Simulation summary

With DFT (PBEsol), we obtain for the (100) intermetallic Hf2Zn2Ga surface (Cmmm) (t_film = 10.5 Å) a surface energy of 1.99 J/m².
With r2SCAN meta-GGA, we obtain for the (010) surface of CeCoC2 (Cc) (10.4 Å film) a surface energy of 1.45 J/m².
Calculations on the (110) intermetallic Ti2Fe surface (I4/mmm) (t_film = 10.4 Å) with HSE12 (remark: doubtful: it includes the strain energy of another functional's geometry) yield a surface energy of 2.44 J/m².
Calculations on the (001) B-tantalum pentoxide surface (t_film = 8.0 Å) with PET-OMAD-S (machine-learned potential) yield a surface energy of 1.63 J/m².
Calculations on the (10-10) intermetallic Y3Ir2NiAl3 surface (P-62m) (t_film = 6.0 Å) with MACE-MPA-0 (machine-learned potential) yield a surface energy of 1.38 J/m².
With PET-MAD-S 1.6 (machine-learned potential), we obtain for the (001) surface of CsAu2F7 (C2/c) (6.3 Å film) a surface energy of 0.15 J/m².
With r2SCAN meta-GGA, we obtain for a (10-10) slab of manganese zinc carbide Mn2ZnC (P6_3/mmc) (t_film = 4.9 Å) a surface energy of 1.94 J/m².
Calculations on the (100) surface of Sc2S2Se (Immm) (14.9 Å film) with DFT (PBEsol) yield a surface energy of 1.04 J/m².